First-principles data

We ran OFR2 on Nb2Ni [I4/mcm] (remark: doubtful: it includes the strain energy of another functional's geometry) and found that its E_f is -0.18 eV/atom.
We ran DFT (LDA) on ordered PtSn0.25Ge0.75Se [#1] (remark: doubtful: it includes the strain energy of another functional's geometry) and found that its E_f is -0.54 eV/atom.